Calculated properties

When a Hf vacancy in monoclinic HfO2 (N↑ − N↓ equivalent to 0 μB at q = -2 and 1 μB at q = -3, higher-lying local minimum at q = -3) is calculated with HSE06 + one-dimensional multiphonon theory (remark: one charge is never the lowest (negative U); the carrier changes its orbital on the way; one vibration describes it poorly; the host also self-traps holes; from an extrapolated curve; other routes probably dominate; such values missed their lab check badly, and real capture can be far faster), the σp (direct multiphonon, 300 K, q = -3) is 1.3e-16 cm², the σp (direct multiphonon, 150 K, q = -3) is 4.1e-21 cm², the σp (direct multiphonon, 450 K, q = -3) is 3.4e-15 cm², the direct multiphonon hole capture coefficient at 300 K for the defect in charge state -3 is 8.3e-10 cm³/s and the Ea(σp) near 300 K, q = -3 before capture is 0.26 eV.

When Se incorporated on the N sublattice in beta-Si3N4 (space group P6_3/m) (3-fold Si-coordinated N site, mean distance 1.74 Å, total magnetic moment 0 μB for q = -1 and 1 μB for q = -2, metastable configuration for q = -1) is calculated with HISS + one-dimensional multiphonon theory with HSE06 coupling (remark: it has rearranged away from the named sites; one charge is never the lowest (negative U); from an extrapolated curve; such values missed their lab check badly, and real capture can be far faster), the electron trapping cross-section at 300 K, direct multiphonon mechanism, trap charge -1 before capture is 1e-17 cm².

We ran r2SCAN + one-dimensional multiphonon theory with HSE06 coupling on a vacancy of Ga in InGaZnO4 (space group P2/m) (with its cations ordered, net spin 1 μB at charge 0 and 0 μB at charge -1) (remark: one charge is never the lowest (negative U); the same atoms are lower as another defect; the spin is unsure; the carrier changes its orbital on the way; from an extrapolated curve; near or past the s-wave limit, so it only shows fast capture; depends on where the coupling is taken; such values missed their lab check badly, and real capture can be far faster) and found that its σp (direct multiphonon, 300 K, q = -1) is 2e-13 cm².

We ran DD-r2SCAN + one-dimensional multiphonon theory with HSE06 coupling on substitutional Be in diamond cubic Si (spin state with total moment 1 μB for defect charge -1 and 0 μB for defect charge -2) (remark: other routes probably dominate; such values missed their lab check badly, and real capture can be far faster) and found that its electron trapping cross-section at 300 K, direct multiphonon mechanism, trap charge -1 before capture is 4.7e-22 cm².

We ran r2SCAN + one-dimensional multiphonon theory with HSE06 coupling on Mo on Si's site in 4H-SiC (space group P63mc) (on the quasi-cubic site of Si, net spin 2 μB at charge 0 and 3 μB at charge -1) (remark: the spin is unsure; one charge would lose its carrier to a band; depends on where the coupling is taken; such values missed their lab check badly, and real capture can be far faster) and found that its electron trapping cross-section at 300 K, direct multiphonon mechanism, trap charge 0 before capture is 2e-17 cm².

When Cd incorporated on the Ga sublattice next to a N vacancy in wurtzite GaN (space group P6_3mc) (spin state with total moment 1 μB for defect charge +1 and 0 μB for defect charge 0) is calculated with HISS + one-dimensional multiphonon theory with HSE06 coupling (remark: one charge is never the lowest (negative U); from an extrapolated curve; such values missed their lab check badly, and real capture can be far faster), the σp (direct multiphonon, 300 K, q = 0) is 4.9e-16 cm².